Simulation summary

1. bare amorphous InGaZnO4, O atom (in ClMoO2; bonded to Mo) of reacted MoO2Cl2 (split into ClMoO2 (on Ga and O) and Cl (on Zn)), coverage 0.86 per nm²: r²SCAN ΔSCF on r²SCAN+rVV10 geometries (remark: its lab check passed, but had no case like this; one small patch, and a learned potential made the glass; other products may be lower) initial-state part of the O 1s shift (relative to the substrate's own line) 1.78 eV
2. baddeleyite-type (P21/c) Hf0.5Zr0.5O2 with Sc substituting 6.25% of the cations, dopant-compensating vacancies on 1.56% of the O sites and additional uncompensated vacancies on 1.56% of the O sites, zero stress, one Hf15Zr15Sc2O62 special quasirandom structure (SQS): r²SCAN+rVV10 monoclinic angle 99.3 degrees, volume per cation site 34.59 Å³
3. strained Si(001)-2x1:H (+3.0% in-plane, negative for compression), reaction Si2H6(g) + H* → SiH3* + SiH4(g) (exchange with a surface group; the molecule's Si atom gives one of its own H atoms to the leaving group, and takes the surface's) at a surface Si atom, 2.51 nm² surface cell: r²SCAN+rVV10 Si-Si distance at the transition state (a bond that the reaction forms) 3.29 Å, Si-H distance at the transition state (a bond that the reaction forms, shorter of two) 1.55 Å, Si-H distance at the transition state (a bond that the reaction forms, longer of two) 2.20 Å, Si-Si distance at the transition state (a bond that the reaction breaks) 2.72 Å, Si-H distance at the transition state (a bond that the reaction breaks, shorter of two) 1.51 Å, Si-H distance at the transition state (a bond that the reaction breaks, longer of two) 1.82 Å
4. pseudomorphic Nb on bare TaC(100): DFT-PBEsol (remark: the same calculation in r2SCAN+rVV10 missed its lab check on wetting; the program warned about an electronic state) binding energy per atom of the first monolayer against free atoms (positive if bound) 7.19 eV
5. reaction Ir(MeCp)(cod)* + O* → Ir(cod)* + cyclo[C(CH3)(O)CHCHCHCH]* on Ir(211), cod: 1,5-cyclooctadiene: harmonic transition-state theory on optB88-vdW//rev-vdW-DF2 (remark: the same calculation in rev-vdW-DF2 missed its lab check on barriers; the saddle is only one stage's, and another may be higher; a much lower path may exist; DFT didn't follow the whole path) log10 of the forward rate constant in s⁻¹ (200 °C, per site at unit coverages) -16.5, log10 of the forward rate constant in s⁻¹ (300 °C, per site at unit coverages) -11.4, log10 of the forward rate constant in s⁻¹ (400 °C, per site at unit coverages) -7.8, log10 of the backward rate constant in s⁻¹ (300 °C, per site at unit coverages) -17.6
6. monoclinic HfO2(001) after amination, with bridge-bonded NH2 at 3.8 nm⁻² and bridge-bonded OH at 3.8 nm⁻², surface Hf atom (bonded to 5 O and N, and to Cl of the adsorbate; 1.2 Å below the adsorbate-free surface's top heavy atom) beside the adsorbed product of the step N-H* + HfCl4 → N-HfCl3* + HCl, at a coverage of 0.95/nm²: PBEsol ΔSCF on r²SCAN+rVV10 geometries (remark: its lab check passed, but had no case like this; the surface is metastable, as it has a lower form; the product may have lower forms; less sure for a transition metal in a compound) core-level Hf 4f7/2 binding-energy shift (relative to the substrate's own line) -0.21 eV
7. bare TiN(100) versus amorphous SiO2 with 4.1 OH per nm², initial uptake of MoOCl4 after the inhibitor (dimethylamino)trimethylsilane (100 Pa; a layer with a one-molecule gap in each cell wherever it stays), precursor at 10 Pa: transition-state theory on rev-vdW-DF2//r²SCAN+rVV10 (no better than guessing on published processes) (remark: this method missed its lab check on sticking probabilities; first steps on ideal surfaces, not a film's selectivity; one patch of a glass that a learned potential made; the slab has a lower form; this approach missed its lab check on selectivity) log10 of the uptake rate on TiN(100) over that on SiO2 (250 °C) 8.7
8. reaction CrF2(g) → CrF(g) + F(g): PBE0-D3(BJ)//ωB97X-D3(BJ) (remark: not checked against measurements) bond dissociation energy at 0 K 4.97 eV
9. orthorhombic Pca2_1 HfO2 with Al and Ce on 12.5% and 6.25% of the cation sites and compensating V_O on 3.12% of the O sites, stress-free, single Hf26Al4Ce2O62 special quasirandom structure, collective polarization reversal through the Pbcm intermediate with oxygen crossing the cation planes: r²SCAN+rVV10 (remark: this method missed its lab check; real films switch at far lower fields) intrinsic coercive field from the path's steepest slope (forward) 17.7 MV/cm, intrinsic coercive field from the path's steepest slope (backward) 17.9 MV/cm
10. C54-TiSi2, r2SCAN-optimized geometry with lattice parameters a < b < c: LAK ballistic conductance per area (across the (111) plane) 0.644 ×10¹⁵ S/m²
11. O vacancy in a stack of amorphous Al2O3 sandwiched between TiN(001) electrodes, mixed Al/Ti site (3 Al, 1 Ti), 2.2 Å from the electrode's outermost plane at interface 1, 8.6×10¹³ cm⁻²: DFT-HSE06 (remark: one site in one model; includes a wider rearrangement of the stack; not checked against measurements) formation energy at the electrode's Fermi level (against O2 molecules) 6.44 eV, scavenging energy to move this site's O into the electrode (negative if favourable) (on an inner site of the electrode's N, which is pushed towards the interface or into it) 7.30 eV, scavenging energy to move this site's O into the electrode (negative if favourable) (in a vacancy of N that the electrode already has) 2.42 eV, energy to move this site's O to the nearer interface (negative if favourable) 1.40 eV
12. ordered Ge0.25Si0.75 (space group P-4m2), Ca replacing Ge, alloy with ordered site occupancies: DFT-HSE06 (remark: this charge state isn't settled) distance from the Ca atom to its nearest neighbour, Si (charge -2) 2.81 Å, displacement of the Ca atom from the lattice site (charge -2) 1.00 Å
13. surface Y vacancy on Y-terminated YSi(010) (CrB structure), without reconstruction, thermodynamically most stable termination: RPBE (remark: the same calculation in r2SCAN missed its lab check on pure metals' adatoms; uses lower magnetic states in which it wasn't relaxed; this ideal face wouldn't be stable in equilibrium) migration barrier (along [001]) 2.53 eV, activation energy of diffusion, formation plus migration (along [001], stoichiometric crystal at 300 °C) 3.07 eV, migration barrier (across [001]) 2.62 eV, activation energy of diffusion, formation plus migration (across [001], stoichiometric crystal at 300 °C) 3.15 eV
14. NH2 adsorbed on the clean anatase TiO2(101) surface, molecular adsorption, coverage 0.86 nm⁻²: HSE06-D3//r²SCAN+rVV10 (remark: not checked against measurements) adsorption energy (negative if bound) -1.05 eV
15. one added water molecule (whole or as two hydroxyls) in amorphous In-Zn oxide (In:Zn = 1:1), at a site beside a void where it rests at charge 0 as two hydroxyls, with O bonded to Zn at 1.99 Å, Zn at 2.12 Å, Zn at 2.47 Å, and O bonded to Zn at 2.02 Å, In at 2.22 Å, Zn at 2.36 Å: DFT-HSE06 (remark: a learned potential made the glass; not checked against measurements, and a related check on crystals missed; one site in one model) energy as two hydroxyls less that as the whole molecule -0.84 eV
16. the gas-phase reaction YCp2(hmds) → YCp2 + hmds, hmds: bis(trimethylsilyl)amido: PBE0-D3(BJ) (remark: not checked against measurements) bond dissociation enthalpy at 298 K 456.8 kJ/mol, reaction entropy at 298 K and 1 bar 229 J/(mol K)
17. the Σ9 (114)[1-10] symmetric tilt grain boundary in L12 Al3Sc: PBEsol + Landauer transport (remark: the same calculation in r2SCAN missed its lab check on pure metals' clean boundaries) specific resistance 1.66 fΩ m², mean electron reflection probability 49.0 %, Landauer conductance per area 0.2957 ×10¹⁵ S/m²
18. wurtzite AlN (space group P63mc), Si on N's site, charge 0, spin 1/2, about C1 symmetry, nucleus: Al with 3 N at 1.88 to 1.89 Å and 1 Si at 2.25 Å, 2.25 Å from the atom with the most spin: DD-PBE0 on HSE06 geometries (remark: the isotropic part lacks core polarization) isotropic ²⁷Al hyperfine coupling a -14.6 MHz, axial ²⁷Al hyperfine coupling b (A∥ = a + 2b) 0.44 MHz
19. freestanding ZnO thin film with (100) surfaces and 12 cation layers derived from the Fm-3m rocksalt structure, no adsorbates: r²SCAN+rVV10 (remark: not checked against measurements) surface energy (mean of both faces) 1.1 J/m², energy relative to the bulk wurtzite (P63mc) phase 250.1 meV per cation, energy of the crystal that it was cut from relative to the bulk wurtzite (P63mc) phase 148.0 meV per cation, magnitude of the difference between its faces' vacuum levels 0.00 eV
20. GeAsSe (space group Pnna), interstitial N: DFT-HSE06 (remark: a lower state may be missing; a charge may not be stable; a further charge may be stable; this method missed its lab check) highest stable charge 1 e
21. gaseous SnMe(NH2)⁻, doublet, anion of: amido(methyl)tin: ωB97X-D3(BJ) zero-point energy 1.603 eV, lowest harmonic wavenumber 110 cm-1, highest harmonic wavenumber 3590 cm-1
22. the gas-phase ion-pair formation e⁻ + Nb(vinyl)F4 → Nb(vinyl)F3⁺ (rearranged) + F⁻ + e⁻: r²SCAN-D4//ωB97X-D3(BJ) (remark: not checked against measurements) thermochemical threshold energy at 0 K 9.45 eV
23. the gas-phase dissociation SiMe3(CH2Ph) → SiMe3 + CH2Ph: PBE0-D3(BJ)//ωB97X-D3(BJ) (remark: not checked against measurements) bond dissociation energy at 0 K 3.28 eV
24. organosilicate glass (SiCOH) with 25% of the bridging O atoms replaced by CH2 (Si32C16O48H32 supercell), one NH3 molecule, energetically preferred site in one glass model, centered 2.08 Å from the nearest atom of the unperturbed network, closest approach H–H at 2.28 Å: r²SCAN+rVV10 (remark: not checked against measurements; the glass is a bond-switching model) solution energy (from the free gas, negative if bound) -0.44 eV, zero-point correction to the solution energy 0.06 eV